formula & symmetry & case & observed & theory & result \\
\hline
Cr1 La1 O6 Te1 & P-31c & - & - & PBEsol+DMFT at 600 K & proportion of states on the magnetic ions at that gap's poorer edge 61 % \\
Cu2 Mg1 S2 & P-3m1 & - & - & r²SCAN+rVV10 & formation enthalpy -0.75 eV per atom \\
(001) Au2 Nb3 surface & I4/mmm & - & - & r2SCAN & surface energy γ 1.62 J/m2 \\
Li1 Rh1 Si1 & Pnma & NM calculation & - & r2SCAN & B$_0$ 118 GPa \\
As2 Cu1 O6 & C2/m & - & - & r2SCAN & largest atomic magnetic moment 0.73 μ_B; μ_0M_s 0.00 T; energy gain of the FM state over the most stable alternative spin configuration -12.3 meV per magnetic atom \\
Cr2 Gd1 Ge2 & I4/mmm & - & - & r2SCAN & largest atomic magnetic moment 7.10 μ_B; μ_0M_s 0.90 T; abs(P(E$_F$)) 24 %; energy gain of the FM state over the most stable alternative spin configuration -206.4 meV per magnetic atom \\
Bi2 Ni3 Sb1 Y3 & P3m1 & - & - & r2SCAN & volume per atom 21.9 Å³ per atom \\
KNa4CuO3 & P4mm & - & - & HSE06 & calculated minimum direct band gap 3.37 eV \\
Co5 O9 & Immm & - & - & r2SCAN & largest atomic magnetic moment 0.68 μ_B; μ_0M_s 0.36 T; abs(P(E$_F$)) 38 %; energy gain of the FM state over the most stable alternative spin configuration 16 meV per magnetic atom \\
Cl1 Se2 Tl1 W1 & Pca2$_1$ & - & - & r2SCAN & volume per atom 25.7 Å³ per atom \\
Ag2 Hg1 Sn1 Te4 & I-4 & - & - & HSE06 & calculated bandgap 0.50 eV \\
O4 Ta3 & P-31m & - & - & r2SCAN & formation enthalpy -2.29 eV per atom \\
Co7 Gd2 & R-3m & - & Co7 Gd2 (phase not stated): saturation moment per atom 0.267 μB & r2SCAN & largest atomic magnetic moment 7.38 μ_B; μ_0M_s 0.38 T; abs(P(E$_F$)) 68 % \\
Eu3BrCl5 & P3m1 & - & - & r²SCAN+rVV10 & volume per atom 28.2 Å³ per atom \\
F5 Mn1 Rb1 & P4/mmm & - & - & r²SCAN+U & formation enthalpy -2.74 eV per atom \\
Ba1 I4 Sr1 & P2$_1$/c & - & - & HSEsol & calculated bandgap 4.72 eV \\